First-principles data

Compound & Space group & Theory & E(VB) − E(VB−1) [eV] \\
\hline
wadeite-type Rb$_{2}$HfSi$_{3}$O$_{9}$ & - & r2SCAN meta-GGA & 0.00 \\
Ca2LaPaSe6 & R3 & r2SCAN+rVV10 & 0.01 \\
Rb4Sr3UO8 & R-3m & r2SCAN meta-GGA & 0.00 \\
Na3LuSi2O7 & P63/m & r2SCAN meta-GGA & 0.00 \\
RbYMgTe$_{3}$ & Cmcm & r2SCAN+rVV10 & 0.01 \\
Cs$_{3}$BaPb$_{2}$F$_{9}$ & P-3m1 & r2SCAN meta-GGA & 1.82 \\
Li$_{4}$NiPdO$_{6}$ & C2 & r2SCAN+U & 0.25 \\
C$_{14}$H$_{12}$Br$_{2}$O$_{6}$Zn & C2/c & r2SCAN+rVV10 & 0.00 \\
Nd$_{2}$(C$_{2}$O$_{4}$)$_{3}$·6H$_{2}$O & P-1 & r2SCAN+rVV10 & 0.38 \\
C$_{5}$H$_{4}$NBr$_{3}$ & C2/m & r2SCAN+rVV10 & 0.02 \\
Tl$_{4}$BrCl$_{3}$ & Pmmm & r2SCAN+rVV10 & 0.08 \\
ZnIn2F4 & P21/m & r2SCAN+rVV10 & 1.97 \\
SrLaAuSe$_{2}$S & Cmcm & r2SCAN+rVV10 & 0.00 \\
rubidium potassium aluminum fluoride (RbK2AlF6) & P2_1/c & r2SCAN meta-GGA & 0.00 \\
Li3PrP2 & P-3m1 & r2SCAN meta-GGA & 0.10 \\
Ba$_{8}$AgBi$_{5}$ & I-4 & r2SCAN+rVV10 & 0.00 \\
Na$_{2}$Hg(SO$_{4}$)$_{2}$ & C2/c & r2SCAN meta-GGA & 0.00 \\
CsNdO2 & P63/mmc & r2SCAN meta-GGA & 0.00 \\
Y$_{4}$Se$_{7}$S & P1 & r2SCAN meta-GGA & 0.01 \\
delafossite AgRhO$_{2}$ & - & r2SCAN meta-GGA & 0.22 \\
leucophanite (NaCaBeSi$_{2}$O$_{6}$F) & - & r2SCAN meta-GGA & 0.00 \\
potassium chlorate & Pnma & r2SCAN meta-GGA & 0.00 \\
CsHgAuS$_{2}$ & Cmme & r2SCAN+rVV10 & 0.16 \\
SrMgSe2 & R-3m & r2SCAN+rVV10 & 0.14 \\
KIBrF & R3m & r2SCAN+rVV10 & 0.00 \\
SiSeS & C2/m & r2SCAN+rVV10 & 0.71 \\
Ce$_{3}$As$_{2}$N$_{2}$ & C2/m & r2SCAN meta-GGA & 0.23 \\
CaCuSbTe$_{3}$ & P2$_{1}$/m & r2SCAN+rVV10 & 0.25 \\
YInSeS & P-6m2 & r2SCAN+rVV10 & 1.25 \\
Au4SiP8 & I41/a & r2SCAN meta-GGA & 0.06 \\
K$_{2}$BaCd$_{2}$Te$_{4}$ & C2/m & r2SCAN+rVV10 & 0.20 \\
boron oxyfluoride & Cm & r2SCAN+rVV10 & 0.51 \\